DFT results

Task: estimate the HSE06//r²SCAN+rVV10 result for the reaction Cl(g) → Cl(surface) on Cl-covered buckled-dimer Si₀.₅Ge₀.₅(100)-p(2×2) (3.3 Cl per nm², starting from the bare surface) (1.23 nm² supercell) (remark: r2SCAN+rVV10 missed its lab check on metals; one random arrangement of the alloy).
Answer: average ΔE of reaction over the coverage range from zero to the present coverage -3.75 eV